Calculated properties

silver cadmium indium selenide AgCd2InSe4 in I-42m by HSE06 → calculated smallest valence-to-conduction band separation at the same k-point 1.19 eV, calculated band gap including spin-orbit coupling 1.11 eV